First-principles data

Ag$_3$PSe$_4$ [Pmn2$_1$, orthorhombic] by r²SCANh => formation energy from the elements -0.20 eV atom⁻¹
CuVO$_3$ [C2/c, monoclinic] by DFT (r2SCAN) => formation energy from the elements -1.89 eV atom⁻¹
LiIn(CO$_3$)$_2$ [R$\bar{3}$, rhombohedral] by DFT (r2SCAN) => formation energy from the elements -1.75 eV atom⁻¹
MgPd$_{14}$In [P4/mmm, tetragonal] by DFT (r2SCAN) => formation energy from the elements -0.25 eV atom⁻¹
Sc$_4$AsS$_2$ [Cmcm, orthorhombic] by r²SCAN+rVV10 => formation energy from the elements -1.71 eV atom⁻¹
β-AgVO3 [Cm] by DFT (r2SCAN) => formation energy from the elements -1.87 eV atom⁻¹
TaNb$_6$Al [Cmmm, orthorhombic] by DFT (r2SCAN) => formation energy from the elements -0.09 eV atom⁻¹
Sb$_2$O$_2$(SeO$_3$) [Aem2, orthorhombic] by r²SCAN+rVV10 => formation energy from the elements -1.19 eV atom⁻¹